Relaxed structures from a DFT study of H2 adsorbed on Al-terminated Al3Ta(110) precovered with 10.0 C per nm²

They can include metastable forms and reference structures, such as a clean host or a free molecule. Learned potentials proposed many of the starting structures, and made any amorphous part.

A slab (Al66C14H2Ta18), relaxed in rev-vdW-DF2 with the first 48 atoms held:
100
Lattice="10.8783 0 0 -2.7196 12.8247 0 0 0 25" pbc="T T F"
Al 1.36 2.138 6
Al 4.079 2.138 6
Al 6.799 2.138 6
Al 9.518 2.138 6
Al -1.36 6.412 6
Al 1.36 6.412 6
Al 4.079 6.412 6
Al 6.799 6.412 6
Al -1.36 10.687 6
Al 1.36 10.687 6
Al 4.079 10.687 6
Al 6.799 10.687 6
Al 0 0 7.36
Ta 2.72 0 7.36
Al 5.439 0 7.36
Ta 8.159 0 7.36
Ta 0 4.275 7.36
Al 2.72 4.275 7.36
Ta 5.439 4.275 7.36
Al 8.159 4.275 7.36
Al 0 8.55 7.36
Ta 2.72 8.55 7.36
Al 5.439 8.55 7.36
Ta 8.159 8.55 7.36
Al 1.36 2.138 8.72
Al 4.079 2.138 8.72
Al 6.799 2.138 8.72
Al 9.518 2.138 8.72
Al -1.36 6.412 8.72
Al 1.36 6.412 8.72
Al 4.079 6.412 8.72
Al 6.799 6.412 8.72
Al -1.36 10.687 8.72
Al 1.36 10.687 8.72
Al 4.079 10.687 8.72
Al 6.799 10.687 8.72
Ta 0 0 10.079
Al 2.72 0 10.079
Ta 5.439 0 10.079
Al 8.159 0 10.079
Al 0 4.275 10.079
Ta 2.72 4.275 10.079
Al 5.439 4.275 10.079
Ta 8.159 4.275 10.079
Ta 0 8.55 10.079
Al 2.72 8.55 10.079
Ta 5.439 8.55 10.079
Al 8.159 8.55 10.079
Al 4.125 2.195 11.227
Al 6.759 2.134 11.308
Al 9.487 2.087 11.309
Al 1.223 2.16 11.271
Al 9.528 6.34 11.393
Al 6.813 6.364 11.351
Al 4.052 10.732 11.385
Al 1.427 6.329 11.546
Al 6.832 10.676 11.462
Al 4.182 6.423 11.577
Al -1.352 10.662 11.584
Al 1.425 10.744 11.578
Ta 2.696 0.447 12.751
Al 8.119 3.8 12.817
Ta -0.069 4.217 12.822
Ta 8.136 8.324 12.785
Ta 2.712 8.561 12.827
Al 0.075 0.052 12.899
Ta 8.085 0.309 12.944
Al 2.632 3.709 12.894
Ta 5.437 4.044 12.889
C 5.354 10.996 12.88
Al -0.042 8.417 12.953
Al 5.398 0.423 13.062
Al 5.522 9.007 13.158
C 1.304 2.07 13.365
C 6.725 2.115 13.437
C -1.16 6.69 13.41
C -1.045 11.673 13.422
C 1.584 5.354 13.5
C 2.024 10.332 13.629
C 4.265 7.385 13.774
Al 6.159 6.574 13.86
C 7.359 9.556 14.239
C 6.962 4.847 14.29
C 9.623 0.3 14.366
Al 3.332 5.723 14.404
Al 3.799 11.053 14.361
C 3.933 0.647 14.548
C 9.516 3.625 14.498
C 3.941 3.754 14.457
Al -1.595 10.107 14.461
Al 8.806 5.519 14.705
Al 0.459 6.513 14.702
Al 6.342 11.209 14.737
Al 0.732 11.478 14.68
Al -0.26 1.993 14.772
Al 2.514 2.136 15.085
Al 5.19 2.212 15.081
Al 7.568 3.067 15.18
H 7.759 11.886 17.451
H 7.362 11.326 17.761

A slab (Al66C14H2Ta18), relaxed in rev-vdW-DF2 with the first 48 atoms held:
100
Lattice="10.8783 0 0 -2.7196 12.8247 0 0 0 25" pbc="T T F"
Al 1.36 2.138 6
Al 4.079 2.138 6
Al 6.799 2.138 6
Al 9.518 2.138 6
Al -1.36 6.412 6
Al 1.36 6.412 6
Al 4.079 6.412 6
Al 6.799 6.412 6
Al -1.36 10.687 6
Al 1.36 10.687 6
Al 4.079 10.687 6
Al 6.799 10.687 6
Al 0 0 7.36
Ta 2.72 0 7.36
Al 5.439 0 7.36
Ta 8.159 0 7.36
Ta 0 4.275 7.36
Al 2.72 4.275 7.36
Ta 5.439 4.275 7.36
Al 8.159 4.275 7.36
Al 0 8.55 7.36
Ta 2.72 8.55 7.36
Al 5.439 8.55 7.36
Ta 8.159 8.55 7.36
Al 1.36 2.138 8.72
Al 4.079 2.138 8.72
Al 6.799 2.138 8.72
Al 9.518 2.138 8.72
Al -1.36 6.412 8.72
Al 1.36 6.412 8.72
Al 4.079 6.412 8.72
Al 6.799 6.412 8.72
Al -1.36 10.687 8.72
Al 1.36 10.687 8.72
Al 4.079 10.687 8.72
Al 6.799 10.687 8.72
Ta 0 0 10.079
Al 2.72 0 10.079
Ta 5.439 0 10.079
Al 8.159 0 10.079
Al 0 4.275 10.079
Ta 2.72 4.275 10.079
Al 5.439 4.275 10.079
Ta 8.159 4.275 10.079
Ta 0 8.55 10.079
Al 2.72 8.55 10.079
Ta 5.439 8.55 10.079
Al 8.159 8.55 10.079
Al 4.125 2.195 11.227
Al 6.759 2.133 11.308
Al 9.487 2.087 11.309
Al 1.223 2.16 11.271
Al 9.528 6.34 11.393
Al 6.813 6.364 11.351
Al 4.052 10.732 11.384
Al 1.427 6.329 11.546
Al 6.832 10.676 11.462
Al 4.182 6.423 11.577
Al -1.352 10.662 11.584
Al 1.425 10.744 11.578
Ta 2.696 0.447 12.751
Al 8.119 3.8 12.817
Ta -0.069 4.217 12.822
Ta 8.136 8.324 12.785
Ta 2.712 8.561 12.826
Al 0.075 0.052 12.899
Ta 8.085 0.309 12.943
Al 2.632 3.709 12.894
Ta 5.437 4.044 12.889
C 5.354 10.996 12.88
Al -0.042 8.417 12.953
Al 5.398 0.423 13.062
Al 5.522 9.007 13.158
C 1.304 2.07 13.365
C 6.725 2.115 13.437
C -1.16 6.69 13.41
C -1.045 11.673 13.422
C 1.584 5.354 13.5
C 2.024 10.332 13.63
C 4.265 7.385 13.774
Al 6.159 6.574 13.86
C 7.359 9.556 14.239
C 6.962 4.846 14.29
C 9.623 0.3 14.366
Al 3.332 5.723 14.404
Al 3.799 11.053 14.361
C 3.933 0.647 14.548
C 9.516 3.625 14.498
C 3.941 3.754 14.457
Al -1.595 10.107 14.461
Al 8.806 5.519 14.705
Al 0.459 6.513 14.702
Al 6.342 11.209 14.737
Al 0.732 11.478 14.68
Al -0.26 1.993 14.772
Al 2.514 2.136 15.085
Al 5.19 2.212 15.08
Al 7.568 3.067 15.18
H 7.78 11.857 17.446
H 7.363 11.31 17.752

A slab (Al66C14H2Ta18), relaxed in rev-vdW-DF2 with the first 48 atoms held:
100
Lattice="10.8783 0 0 -2.7196 12.8247 0 0 0 25" pbc="T T F"
Al 1.36 2.138 6
Al 4.079 2.138 6
Al 6.799 2.138 6
Al 9.518 2.138 6
Al -1.36 6.412 6
Al 1.36 6.412 6
Al 4.079 6.412 6
Al 6.799 6.412 6
Al -1.36 10.687 6
Al 1.36 10.687 6
Al 4.079 10.687 6
Al 6.799 10.687 6
Al 0 0 7.36
Ta 2.72 0 7.36
Al 5.439 0 7.36
Ta 8.159 0 7.36
Ta 0 4.275 7.36
Al 2.72 4.275 7.36
Ta 5.439 4.275 7.36
Al 8.159 4.275 7.36
Al 0 8.55 7.36
Ta 2.72 8.55 7.36
Al 5.439 8.55 7.36
Ta 8.159 8.55 7.36
Al 1.36 2.138 8.72
Al 4.079 2.138 8.72
Al 6.799 2.138 8.72
Al 9.518 2.138 8.72
Al -1.36 6.412 8.72
Al 1.36 6.412 8.72
Al 4.079 6.412 8.72
Al 6.799 6.412 8.72
Al -1.36 10.687 8.72
Al 1.36 10.687 8.72
Al 4.079 10.687 8.72
Al 6.799 10.687 8.72
Ta 0 0 10.079
Al 2.72 0 10.079
Ta 5.439 0 10.079
Al 8.159 0 10.079
Al 0 4.275 10.079
Ta 2.72 4.275 10.079
Al 5.439 4.275 10.079
Ta 8.159 4.275 10.079
Ta 0 8.55 10.079
Al 2.72 8.55 10.079
Ta 5.439 8.55 10.079
Al 8.159 8.55 10.079
Al 4.125 2.194 11.227
Al 6.758 2.133 11.307
Al 9.487 2.087 11.309
Al 1.224 2.159 11.271
Al 9.528 6.339 11.395
Al 6.814 6.364 11.351
Al 4.052 10.732 11.384
Al 1.426 6.329 11.547
Al 6.832 10.676 11.463
Al 4.182 6.423 11.577
Al -1.352 10.662 11.584
Al 1.425 10.745 11.58
Ta 2.694 0.446 12.751
Al 8.118 3.797 12.817
Ta -0.069 4.213 12.822
Ta 8.136 8.324 12.783
Ta 2.712 8.562 12.825
Al 0.074 0.054 12.9
Ta 8.085 0.308 12.94
Al 2.632 3.708 12.893
Ta 5.436 4.044 12.888
C 5.353 10.997 12.881
Al -0.042 8.421 12.956
Al 5.398 0.424 13.063
Al 5.522 9.008 13.16
C 1.302 2.07 13.366
C 6.725 2.114 13.437
C -1.162 6.694 13.411
C -1.047 11.674 13.422
C 1.583 5.352 13.499
C 2.02 10.329 13.634
C 4.264 7.385 13.772
Al 6.158 6.574 13.859
C 7.354 9.556 14.236
C 6.961 4.846 14.289
C 9.62 0.301 14.367
Al 3.331 5.723 14.404
Al 3.797 11.054 14.358
C 3.932 0.647 14.549
C 9.515 3.625 14.499
C 3.94 3.754 14.456
Al -1.6 10.109 14.464
Al 8.804 5.519 14.703
Al 0.457 6.512 14.7
Al 6.338 11.209 14.743
Al 0.729 11.479 14.681
Al -0.262 1.992 14.775
Al 2.513 2.137 15.085
Al 5.189 2.212 15.081
Al 7.566 3.067 15.18
H 2.399 8.581 17.046
H 3.041 8.968 17.125

A slab (Al66C14H2Ta18), relaxed in rev-vdW-DF2 with the first 48 atoms held:
100
Lattice="10.8783 0 0 -2.7196 12.8247 0 0 0 25" pbc="T T F"
Al 1.36 2.138 6
Al 4.079 2.138 6
Al 6.799 2.138 6
Al 9.518 2.138 6
Al -1.36 6.412 6
Al 1.36 6.412 6
Al 4.079 6.412 6
Al 6.799 6.412 6
Al -1.36 10.687 6
Al 1.36 10.687 6
Al 4.079 10.687 6
Al 6.799 10.687 6
Al 0 0 7.36
Ta 2.72 0 7.36
Al 5.439 0 7.36
Ta 8.159 0 7.36
Ta 0 4.275 7.36
Al 2.72 4.275 7.36
Ta 5.439 4.275 7.36
Al 8.159 4.275 7.36
Al 0 8.55 7.36
Ta 2.72 8.55 7.36
Al 5.439 8.55 7.36
Ta 8.159 8.55 7.36
Al 1.36 2.138 8.72
Al 4.079 2.138 8.72
Al 6.799 2.138 8.72
Al 9.518 2.138 8.72
Al -1.36 6.412 8.72
Al 1.36 6.412 8.72
Al 4.079 6.412 8.72
Al 6.799 6.412 8.72
Al -1.36 10.687 8.72
Al 1.36 10.687 8.72
Al 4.079 10.687 8.72
Al 6.799 10.687 8.72
Ta 0 0 10.079
Al 2.72 0 10.079
Ta 5.439 0 10.079
Al 8.159 0 10.079
Al 0 4.275 10.079
Ta 2.72 4.275 10.079
Al 5.439 4.275 10.079
Ta 8.159 4.275 10.079
Ta 0 8.55 10.079
Al 2.72 8.55 10.079
Ta 5.439 8.55 10.079
Al 8.159 8.55 10.079
Al 4.125 2.194 11.227
Al 6.758 2.133 11.307
Al 9.487 2.087 11.308
Al 1.224 2.16 11.27
Al 9.528 6.339 11.396
Al 6.814 6.364 11.351
Al 4.052 10.732 11.384
Al 1.426 6.329 11.547
Al 6.831 10.676 11.463
Al 4.182 6.423 11.577
Al -1.353 10.663 11.584
Al 1.425 10.745 11.579
Ta 2.694 0.447 12.75
Al 8.119 3.794 12.818
Ta -0.068 4.212 12.823
Ta 8.137 8.325 12.784
Ta 2.712 8.562 12.826
Al 0.074 0.055 12.901
Ta 8.085 0.308 12.94
Al 2.633 3.707 12.893
Ta 5.437 4.044 12.888
C 5.352 10.997 12.882
Al -0.042 8.422 12.954
Al 5.398 0.423 13.064
Al 5.521 9.007 13.158
C 1.301 2.071 13.366
C 6.725 2.115 13.437
C -1.161 6.696 13.414
C -1.048 11.675 13.422
C 1.584 5.351 13.498
C 2.018 10.33 13.633
C 4.265 7.383 13.771
Al 6.159 6.574 13.859
C 7.354 9.556 14.236
C 6.962 4.846 14.288
C 9.619 0.301 14.368
Al 3.331 5.722 14.405
Al 3.796 11.051 14.361
C 3.931 0.647 14.549
C 9.515 3.625 14.5
C 3.94 3.754 14.457
Al -1.601 10.111 14.463
Al 8.805 5.518 14.701
Al 0.462 6.514 14.698
Al 6.338 11.209 14.743
Al 0.727 11.48 14.68
Al -0.262 1.992 14.776
Al 2.513 2.136 15.085
Al 5.189 2.213 15.08
Al 7.566 3.068 15.182
H 2.94 12.536 17.84
H 2.43 12.644 18.381

A slab (Al66C14H2Ta18), relaxed in rev-vdW-DF2 with the first 48 atoms held:
100
Lattice="10.8783 0 0 -2.7196 12.8247 0 0 0 25" pbc="T T F"
Al 1.36 2.138 6
Al 4.079 2.138 6
Al 6.799 2.138 6
Al 9.518 2.138 6
Al -1.36 6.412 6
Al 1.36 6.412 6
Al 4.079 6.412 6
Al 6.799 6.412 6
Al -1.36 10.687 6
Al 1.36 10.687 6
Al 4.079 10.687 6
Al 6.799 10.687 6
Al 0 0 7.36
Ta 2.72 0 7.36
Al 5.439 0 7.36
Ta 8.159 0 7.36
Ta 0 4.275 7.36
Al 2.72 4.275 7.36
Ta 5.439 4.275 7.36
Al 8.159 4.275 7.36
Al 0 8.55 7.36
Ta 2.72 8.55 7.36
Al 5.439 8.55 7.36
Ta 8.159 8.55 7.36
Al 1.36 2.138 8.72
Al 4.079 2.138 8.72
Al 6.799 2.138 8.72
Al 9.518 2.138 8.72
Al -1.36 6.412 8.72
Al 1.36 6.412 8.72
Al 4.079 6.412 8.72
Al 6.799 6.412 8.72
Al -1.36 10.687 8.72
Al 1.36 10.687 8.72
Al 4.079 10.687 8.72
Al 6.799 10.687 8.72
Ta 0 0 10.079
Al 2.72 0 10.079
Ta 5.439 0 10.079
Al 8.159 0 10.079
Al 0 4.275 10.079
Ta 2.72 4.275 10.079
Al 5.439 4.275 10.079
Ta 8.159 4.275 10.079
Ta 0 8.55 10.079
Al 2.72 8.55 10.079
Ta 5.439 8.55 10.079
Al 8.159 8.55 10.079
Al 4.125 2.195 11.227
Al 6.759 2.133 11.308
Al 9.487 2.087 11.309
Al 1.223 2.16 11.271
Al 9.528 6.34 11.394
Al 6.813 6.364 11.351
Al 4.052 10.733 11.385
Al 1.426 6.329 11.546
Al 6.832 10.677 11.462
Al 4.182 6.423 11.577
Al -1.352 10.662 11.584
Al 1.425 10.744 11.578
Ta 2.696 0.447 12.751
Al 8.119 3.799 12.817
Ta -0.069 4.217 12.822
Ta 8.136 8.324 12.785
Ta 2.712 8.561 12.827
Al 0.075 0.052 12.899
Ta 8.085 0.309 12.944
Al 2.632 3.709 12.894
Ta 5.437 4.045 12.889
C 5.355 10.996 12.88
Al -0.042 8.417 12.953
Al 5.398 0.422 13.062
Al 5.522 9.007 13.158
C 1.304 2.07 13.365
C 6.725 2.115 13.437
C -1.16 6.69 13.41
C -1.044 11.673 13.421
C 1.584 5.354 13.499
C 2.024 10.332 13.629
C 4.265 7.385 13.774
Al 6.159 6.574 13.86
C 7.359 9.555 14.24
C 6.962 4.847 14.29
C 9.623 0.3 14.366
Al 3.332 5.723 14.404
Al 3.799 11.053 14.362
C 3.933 0.647 14.548
C 9.516 3.625 14.498
C 3.941 3.754 14.457
Al -1.595 10.107 14.462
Al 8.806 5.519 14.705
Al 0.459 6.513 14.702
Al 6.343 11.209 14.736
Al 0.732 11.479 14.68
Al -0.26 1.992 14.772
Al 2.514 2.137 15.085
Al 5.19 2.212 15.08
Al 7.568 3.067 15.18
H 7.715 11.833 17.457
H 7.271 11.293 17.739

A slab (Al66C14H2Ta18), relaxed in rev-vdW-DF2 with the first 48 atoms held:
100
Lattice="10.8783 0 0 -2.7196 12.8247 0 0 0 25" pbc="T T F"
Al 1.36 2.138 6
Al 4.079 2.138 6
Al 6.799 2.138 6
Al 9.518 2.138 6
Al -1.36 6.412 6
Al 1.36 6.412 6
Al 4.079 6.412 6
Al 6.799 6.412 6
Al -1.36 10.687 6
Al 1.36 10.687 6
Al 4.079 10.687 6
Al 6.799 10.687 6
Al 0 0 7.36
Ta 2.72 0 7.36
Al 5.439 0 7.36
Ta 8.159 0 7.36
Ta 0 4.275 7.36
Al 2.72 4.275 7.36
Ta 5.439 4.275 7.36
Al 8.159 4.275 7.36
Al 0 8.55 7.36
Ta 2.72 8.55 7.36
Al 5.439 8.55 7.36
Ta 8.159 8.55 7.36
Al 1.36 2.138 8.72
Al 4.079 2.138 8.72
Al 6.799 2.138 8.72
Al 9.518 2.138 8.72
Al -1.36 6.412 8.72
Al 1.36 6.412 8.72
Al 4.079 6.412 8.72
Al 6.799 6.412 8.72
Al -1.36 10.687 8.72
Al 1.36 10.687 8.72
Al 4.079 10.687 8.72
Al 6.799 10.687 8.72
Ta 0 0 10.079
Al 2.72 0 10.079
Ta 5.439 0 10.079
Al 8.159 0 10.079
Al 0 4.275 10.079
Ta 2.72 4.275 10.079
Al 5.439 4.275 10.079
Ta 8.159 4.275 10.079
Ta 0 8.55 10.079
Al 2.72 8.55 10.079
Ta 5.439 8.55 10.079
Al 8.159 8.55 10.079
Al 4.138 2.159 11.229
Al 9.578 2.16 11.229
Al 1.317 2.158 11.251
Al 6.756 2.158 11.25
Al 1.413 6.378 11.368
Al 6.851 6.379 11.37
Al 1.419 10.673 11.526
Al 6.858 10.673 11.524
Al -1.315 6.314 11.574
Al 4.124 6.314 11.575
Al -1.354 10.761 11.558
Al 4.085 10.76 11.556
Ta 2.705 0.361 12.72
Ta 8.146 0.363 12.72
Ta 2.678 8.37 12.751
Ta 8.117 8.371 12.752
Al 2.757 3.607 12.929
Al 8.196 3.606 12.929
Ta 0.113 4.05 12.922
Ta 5.551 4.049 12.923
Al 0.011 0.259 13.025
Al 5.45 0.261 13.024
Al -0.096 8.777 13.013
Al 5.344 8.776 13.01
C 1.327 2.002 13.342
C 6.766 2.002 13.342
C -1.238 11.766 13.467
C 4.201 11.769 13.463
C 1.481 9.969 13.646
C 6.92 9.972 13.639
C -1.192 6.972 13.677
C 4.246 6.974 13.679
Al 0.78 6.618 13.963
Al 6.219 6.62 13.97
C 1.606 4.893 14.052
C 7.044 4.893 14.05
Al -2.096 10.33 14.437
Al 3.345 10.332 14.428
C 4.009 0.474 14.495
C 9.448 0.474 14.495
C 4.109 3.518 14.548
C 9.547 3.519 14.547
Al 3.431 5.415 14.616
Al 8.869 5.416 14.615
Al 0.495 11.383 14.679
Al 5.934 11.382 14.679
Al 0.019 2.057 15.014
Al 5.458 2.057 15.014
Al 2.703 2.015 15.068
Al 8.143 2.015 15.068
H 2.36 8.426 17.317
H 1.618 8.515 17.395

A slab (Al66C14Ta18), relaxed in rev-vdW-DF2 with the first 48 atoms held:
98
Lattice="10.8783 0 0 -2.7196 12.8247 0 0 0 25" pbc="T T F"
Al 1.36 2.138 6
Al 4.079 2.138 6
Al 6.799 2.138 6
Al 9.518 2.138 6
Al -1.36 6.412 6
Al 1.36 6.412 6
Al 4.079 6.412 6
Al 6.799 6.412 6
Al -1.36 10.687 6
Al 1.36 10.687 6
Al 4.079 10.687 6
Al 6.799 10.687 6
Al 0 0 7.36
Ta 2.72 0 7.36
Al 5.439 0 7.36
Ta 8.159 0 7.36
Ta 0 4.275 7.36
Al 2.72 4.275 7.36
Ta 5.439 4.275 7.36
Al 8.159 4.275 7.36
Al 0 8.55 7.36
Ta 2.72 8.55 7.36
Al 5.439 8.55 7.36
Ta 8.159 8.55 7.36
Al 1.36 2.138 8.72
Al 4.079 2.138 8.72
Al 6.799 2.138 8.72
Al 9.518 2.138 8.72
Al -1.36 6.412 8.72
Al 1.36 6.412 8.72
Al 4.079 6.412 8.72
Al 6.799 6.412 8.72
Al -1.36 10.687 8.72
Al 1.36 10.687 8.72
Al 4.079 10.687 8.72
Al 6.799 10.687 8.72
Ta 0 0 10.079
Al 2.72 0 10.079
Ta 5.439 0 10.079
Al 8.159 0 10.079
Al 0 4.275 10.079
Ta 2.72 4.275 10.079
Al 5.439 4.275 10.079
Ta 8.159 4.275 10.079
Ta 0 8.55 10.079
Al 2.72 8.55 10.079
Ta 5.439 8.55 10.079
Al 8.159 8.55 10.079
Al 4.138 2.159 11.23
Al 9.577 2.159 11.23
Al 1.317 2.157 11.251
Al 6.756 2.158 11.251
Al 1.413 6.38 11.369
Al 6.852 6.379 11.37
Al 1.42 10.672 11.524
Al 6.858 10.672 11.525
Al -1.313 6.314 11.576
Al 4.126 6.313 11.574
Al -1.353 10.761 11.559
Al 4.084 10.76 11.559
Ta 2.706 0.361 12.721
Ta 8.143 0.361 12.722
Ta 2.679 8.37 12.753
Ta 8.118 8.37 12.753
Al 2.757 3.606 12.93
Al 8.197 3.606 12.93
Ta 0.113 4.048 12.923
Ta 5.553 4.05 12.923
Al 0.011 0.259 13.025
Al 5.45 0.261 13.027
Al -0.094 8.777 13.014
Al 5.345 8.775 13.011
C 1.328 2.002 13.343
C 6.766 2.003 13.343
C -1.237 11.766 13.468
C 4.2 11.766 13.468
C 1.483 9.97 13.644
C 6.921 9.971 13.64
C -1.189 6.972 13.678
C 4.249 6.972 13.677
Al 0.783 6.618 13.968
Al 6.221 6.62 13.969
C 1.606 4.891 14.054
C 7.047 4.894 14.051
Al -2.095 10.329 14.436
Al 3.345 10.329 14.436
C 4.009 0.473 14.497
C 9.448 0.474 14.495
C 4.109 3.518 14.547
C 9.547 3.519 14.548
Al 3.432 5.416 14.617
Al 8.872 5.417 14.617
Al 0.496 11.382 14.68
Al 5.935 11.382 14.681
Al 0.019 2.057 15.015
Al 5.458 2.056 15.015
Al 2.703 2.015 15.069
Al 8.142 2.015 15.069
